Simulation summary

formula; system; method; minimum Wiberg bond order between Fe and a carboxyl O of the ligand; largest Wiberg bond index between Fe and a carboxyl O of the ligand; minimum Fe–water Wiberg bond order; largest Fe–water Wiberg bond order
Fe(C₈H₄O₄)(H₂O)₄⁺ (aq); "octahedral, sextet, ligand bound by 2 carboxyl O; ligand, in any protonation state: phthalate"; ωB97M-V/SMD//B3LYP-D4 with no outer waters; 0.42; 0.44; 0.19; 0.22